First-principles data

DFT (r2SCAN) predicts that MgGe (space group P4/mmm, No. 123) has a shear modulus of elasticity of 16 GPa and a Young's modulus of 45 GPa.
r2SCANh gives BaWON2 (space group Pna2_1, No. 33) a low-frequency dielectric constant of 23.
r2SCAN+D4 predicts that PtSe (space group P4_2/mmc, No. 131) has a shear modulus of elasticity of 24 GPa and a Young's modulus of 68 GPa.
DFT (r2SCAN) gives MnNiAl2 (space group Fm-3m, No. 225) (non-spin-polarized) a bulk modulus K of 181 GPa.
DFT-PBEsol gives the (211) surface of Sc2Hg2O (space group Fd-3m) a surface formation energy of 1.0 J/m2.
r2SCAN+rVV10 predicts that BeAlAsPo (space group R3m, No. 160) has a bulk modulus K of 63 GPa.
hybrid DFT (HSE06) predicts that CaTa3ON5 (space group P1, No. 1) has a calculated Eg of 3.0 eV.
DFT (r2SCAN) predicts that the (001) surface of Tl2Ti2O5 (space group C2/m) has a surface formation energy of 0.1 J/m2.
DFT (r2SCAN) predicts that NaAgZn4Sc2O8 (space group R-3m, No. 166) has a formation energy per atom of -2.2 eV atom⁻¹.
a learned potential, harmonic, on a structure that the potential relaxed and DFT didn't predicts that Hf2WB6 (space group R-3m) has a frequency of the softest zone-centre optic mode with a machine-learning interatomic potential (negative when imaginary) of 125 1/cm, a maximum phonon frequency at Γ from a machine-learned interatomic potential (no NAC) of 827 1/cm, a phonon ω_min over cell-doubling q (ML potential, < 0 if imaginary) of 101 1/cm, a most negative phonon frequency (MLIP, 0 if no imaginary modes) of 0 1/cm, a maximum phonon frequency (machine-learning potential) of 846 1/cm and a mean phonon frequency ⟨ω⟩ (MLIP) of 469 1/cm.
DFT (r2SCAN) gives the (001) surface of Pb2ThZrO6 (space group P4bm) a surface formation energy of 0.1 J/m2.
DFT (r2SCAN) gives TiNb3 (space group R-3m, No. 166) (remark: the magnetic order is undecided) a largest atomic magnetic moment of 0.52 μB, a magnetisation μ0M of 0.00 T, an absolute value of the spin polarization at EF of 0.00 % and a magnetic energy difference ΔE = E_other − EFM (lowest-energy other order) of -2.6 meV per magnetic atom.
r2SCAN+rVV10 predicts that Ba2AuAs (space group Fm-3m, No. 225) (temperature: 300) has a phonon thermal conductivity along the c axis at 300 K from r2SCAN Boltzmann transport calculations of 1.01 W m-1 K-1.
DFT (r2SCAN) gives Rb4Zn6Ga4SnSb12 (space group I-43m, No. 217) a density ρ of 5.59 g/cm^3 and an E_coh per atom of 2.43 eV atom⁻¹.
r2SCAN+U gives HfTiO4 (space group Cmmm, No. 65) a shear modulus of elasticity of 114 GPa and a Young's modulus of 294 GPa.
HSE06+D3 predicts that ZnGa4Se5 (space group Cmcm, No. 63) has a formation energy per atom of -0.6 eV atom⁻¹.
HSE06, on the structure from r2SCAN, of the electrons alone, at long wavelengths gives CaMgMn2O4 (space group Pc, No. 7) an optical birefringence of 0.014 and an index of refraction (n) of 1.849.
Boltzmann equation in r2SCAN+U predicts that Cu2PdO3 (space group Cccm, No. 66) (temperature: 300) has an average frequency-normalised phonon broadening at 300 K from r2SCAN+U Boltzmann transport calculations of 0.59 % and a proportion of κ_lat due to intermode phonon tunnelling at 300 K (Boltzmann transport, r²SCAN+U) of 0.83 %.
r2SCAN+rVV10 gives Na4ZnP2 (space group R-3m) a formation energy per atom of -0.5 eV atom⁻¹.
r2SCAN+D3 gives LiBe5NOF12 (space group C2, No. 5) a net magnetization of 0.0 μ_B/atom.
hybrid DFT (HSE06) gives YAsO3 (space group P41212) a calculated Eg of 4.4 eV.
a learned potential, harmonic, on a structure that the potential relaxed and DFT didn't predicts that Ta3W2B12 (space group R-3m) has a frequency of the softest zone-centre optic mode with a machine-learning interatomic potential (negative when imaginary) of 135 1/cm, a maximum phonon frequency at Γ from a machine-learned interatomic potential (no NAC) of 917 1/cm, a phonon ω_min over cell-doubling q (ML potential, < 0 if imaginary) of 95 1/cm, a most negative phonon frequency (MLIP, 0 if no imaginary modes) of 0 1/cm, a maximum phonon frequency (machine-learning potential) of 929 1/cm and a mean phonon frequency ⟨ω⟩ (MLIP) of 503 1/cm.
DFT (r2SCAN) gives hexagonal V5Si3 a calculated Eg of 0.0 eV. In the lab, V5Si3 (I4/mcm) shows a band gap of 0 eV (metallic, no gap).
DFT (r2SCAN) predicts that Cu2HgSiTe4 (space group I-4, No. 82) has a density ρ of 6.41 g/cm^3, an E_compound − E_competing phases of 19 meV/atom and an E_coh per atom of 2.88 eV atom⁻¹. In the lab, Cu2HgSiTe4 (stannite, I-42m) shows a density of 6.551 g/cm³ (300 K, X-ray).